Compound & Space group & System & Method & Surface energy per unit area [J m-2] \\
\hline
alpha-Ta2C & P-3m1 & (10-10) surface, 10.7 Å film & GGA-PBEsol & 4.0 \\
BeZnO2 & P3m1 & (11-20) surface, 5.9 Å film & GGA-PBE & 0.5 \\